We ran r²SCAN on Ba₃Lu₄O₉ (space group #155) (+2% biaxial strain in the (0001) plane, other dimensions held) and found that its direction-averaged optical dielectric constant is 3.979, its zero-frequency electronic refractive index (directional average) is 1.995 and its birefringence Δn (ne − no) is 0.033.
When LaAgOS (space group #67) (on the lattice of LaAuOS) is calculated with PBE0, the calculated VBM–CBM gap is 3.23 eV.
We ran HSE on HfAuAl (space group #194) and found that its C33 is 175.9 GPa, its C44 is 84.26 GPa, its Poisson's ratio νH in the Hill approximation is 0.277, its longitudinal wave velocity of the polycrystalline aggregate is 4.434 km/s, its polycrystalline transverse sound velocity is 2.462 km/s and its θD from elastic constants is 311.4 K.
We ran HSEsol on hexagonal TiB₂ (-1.2% biaxial strain in the (10-10) plane) (remark: without LO-TO splitting) and found that its maximum zone-center phonon frequency (no LO-TO splitting) is 961 1/cm.
When Pt₅Al (space group #189) is calculated with HSE, the E_form is -0.47 eV per atom.
We ran TASK on Sr₂AgCuO₄ (space group #12) and found that its directionally averaged hole effective mass (harmonic mean) is 0.686 mₑ.
When In₂Al₅N₄As₃ (space group #8) is calculated with HSE, the E_form is -0.55 eV per atom.
When Zr2MoIn (space group P4/mmm) is calculated with GGA-PBEsol, the electrical resistivity at 300 K is 34.1 μΩ·cm.